1. GaO₆TeY in #149: HSE06 theoretical minimum direct band gap 5.60 eV, volumetric mass density 5.78 g/cm^3, signed distance to the hull of all other phases (positive above) -23 meV per atom
2. GeNaP in #186: HSE06 theoretical minimum direct band gap 1.98 eV
3. ZnInSbTe in Pmn21: HSE06 theoretical minimum direct band gap 1.08 eV
4. potassium calcium arsenide K₂CaAs₂ in #71: HSE06 theoretical minimum direct band gap 0.63 eV
5. barium cadmium chloride BaCdCl₄ in #88: HSE06 theoretical minimum direct band gap 5.51 eV
6. lithium calcium phosphide LiCaP in #62: HSE06 theoretical minimum direct band gap 1.99 eV
7. rubidium silver rhodium iodide Rb₂AgRhI₆ in #164: HSE06 theoretical minimum direct band gap 1.71 eV
8. Br₃Ca₂I₃Na₂ in #155: r2SCAN theoretical minimum direct band gap 4.31 eV
9. Br₂OPd₂ in #141: HSE06+D3 theoretical minimum direct band gap 2.19 eV, volumetric mass density 6.41 g/cm^3, signed distance to the hull of all other phases (positive above) 43 meV per atom
10. BaScBr5 in C2/c: HSE06 theoretical minimum direct band gap 3.80 eV
11. lithium tetrachloroiodate in #2: HSE06 theoretical minimum direct band gap 2.91 eV
12. Li2CdSnTe4 in I-4: HSE06 theoretical minimum direct band gap 1.96 eV
13. rubidium zirconium bromide Rb₂ZrBr₆ in #225: HSE06 theoretical minimum direct band gap 3.77 eV
14. silver cadmium scandium iodide AgCdScI₆ in #1: HSE06 theoretical minimum direct band gap 2.96 eV
15. cadmium sulfide in #166: HSE06+D3 theoretical minimum direct band gap 1.85 eV, volumetric mass density 5.04 g/cm^3; vs measured: CdS (P63mc): band gap 2.4 eV (bulk), density 4.84 g/cm³ (300 K)
16. thallium scandium oxide TlScO₂ in #59: HSE06 theoretical minimum direct band gap 2.82 eV
17. lanthanum bismuth sulfide LaBiS₃ in #62: HSE06 theoretical minimum direct band gap 2.25 eV
18. Br₄LaNa₃O in #129: r2SCAN theoretical minimum direct band gap 3.95 eV
19. ternary skutterudite Ge3Ir2Se3 in R-3: r²SCAN+rVV10 theoretical minimum direct band gap 1.02 eV
20. LiLuTe2 in R-3m: HSE06 theoretical minimum direct band gap 3.16 eV
21. F₂₂In₃Lu₃Si in #225: HSE06 theoretical minimum direct band gap 7.53 eV
22. CaBi2Br2 in P-3m1: HSE06 theoretical minimum direct band gap 1.00 eV
23. HgCl·H₂O in #5: HSE06 theoretical minimum direct band gap 4.10 eV
24. NaCaSb in P-62m: HSE06 theoretical minimum direct band gap 1.51 eV, theoretical band gap in the presence of spin-orbit coupling 1.38 eV